Formula; System; Method; Remark; Segregation energy from a substitutional site in bulk Mo (negative if bound) [eV]
indium solute at the Σ5 (310)[001] coincidence-site-lattice symmetric tilt boundary in bcc molybdenum; replacing the least crowded molybdenum atom, one solute atom for every 0.78 nm²; r2SCAN; this method missed its lab check; -0.61